HfTi3CN3 (Pm-3m, No. 221) / HSE06 hybrid DFT / average volume per atom: 10.1 Å³/atom